Simulation summary

| crystal | space group | case | method | remark | result |
|---|---|---|---|---|---|
| amorphous In-Ga-Zn oxide (In:Ga:Zn = 1:3:6) | - | Ga atom (neighbours O at 1.85, 1.86, 1.88 and 1.89 Å; nearest metal Ga at 2.95 Å; 5.09 Å from the defect) at an O vacancy holding one H (charge 0; as H on metal; the missing O was bonded to 1 Ga and 3 Zn; nearest metals Zn at 1.5 Å, Ga at 2.1 Å, Zn at 2.6 Å, Zn at 3.1 Å and Ga at 3.2 Å) | r2SCAN meta-GGA | not checked against measurements; a learned potential made the glass; this method's Ga and In couplings were 30 to 70% too small in two measured radicals; the isotropic part lacks core polarization; this form is never the stable one in HSE06 | isotropic average Tr(A)/3 of the ⁶⁹Ga hyperfine tensor 22.3 MHz; principal value of A(⁶⁹Ga) with the smallest magnitude 21.2 MHz; intermediate-magnitude ⁶⁹Ga A-tensor principal component 21.8 MHz; ⁶⁹Ga HFC tensor principal value of greatest magnitude 24.0 MHz |
| the gas-phase dissociation ZrCl4(CO)⁻ → ZrCl3(CO) + Cl⁻ | - | - | ωB97M-V//ωB97X-D3(BJ) | not checked against measurements | D(0 K) 2.96 eV |
| Ti–Ni pair (neutral atoms, isolated) | - | zero of energy at infinitely separated atoms, lowest electronic state obtained | scalar-relativistic Hartree-Fock | not checked against measurements | interaction energy at a separation of 1.8 Å 4.983 eV |
| dissociation of adsorbed CHCHC(O)CHCHC into adsorbed CCHCHC(O)CHC and H on Mo(110) | - | - | harmonic transition-state theory on r2SCAN+rVV10//rev-vdW-DF2 | the same calculation in rev-vdW-DF2 missed its lab check on barriers | log10 of the rate constant of the forward reaction in s⁻¹ at 200 °C 6.5; log10 of the rate constant of the forward reaction in s⁻¹ at 300 °C 7.7; log10 of the rate constant of the forward reaction in s⁻¹ at 400 °C 8.5; log10(k_rev/s⁻¹) at 300 °C, per site at unit coverages 4.5 |
| α-cristobalite SiO2(101) with 4.9 NH2 per nm² | - | band of the antisymmetric C-H stretch of CH3 bonded to Si (6 modes per cell) at the reacting site after the step N-H* + SiMe3(NMe2) → N-SiMe3* + HNMe2, 1.6 nm² cell | DFT (PBEsol) | such values missed their lab check in r2SCAN+rVV10; one of several forms of this termination; the product may have lower forms | intensity-weighted band centre (harmonic) 3035 cm^-1 |
| the gas-phase reaction SiMe3(nBu) → SiHMe3 + C4H8 | - | C4H8: 1-butene | transition-state theory on PBE0-D3(BJ) | not checked against measurements | log10 of the high-pressure-limit rate constant in s⁻¹ at 200 °C -25.5; log10 of the high-pressure-limit rate constant in s⁻¹ at 300 °C -18.7; log10 of the high-pressure-limit rate constant in s⁻¹ at 400 °C -13.9 |
| amorphous InZnO_x (In/Zn = 1/5) | - | O atom (neighbours Zn at 1.95 Å (which has 4 O), Zn at 1.96 Å (4 O), Zn at 2.06 Å (4 O), Zn at 2.10 Å (4 O)), pristine structure from quench run 2 | r2SCAN ΔSCF | not checked against measurements; a learned potential made the glass | ΔBE(O 1s) relative to the O mean in the defect-free film 0.34 eV |
| diamond cubic Si | Fd-3m | Pd on Si's site next to interstitial H, charge 0, C1 symmetry, local vibrational mode: the 2nd highest of 2, mainly a stretch of Si-H | r2SCAN meta-GGA | less sure, as it changed much in a smaller cell | mode frequency (harmonic) 1020 cm^-1; harmonic frequency with the defect's H replaced by D 741 cm^-1; harmonic frequency with one ²⁸Si atom 1.71 Å from the defect's H replaced by ³⁰Si 1018 cm^-1 |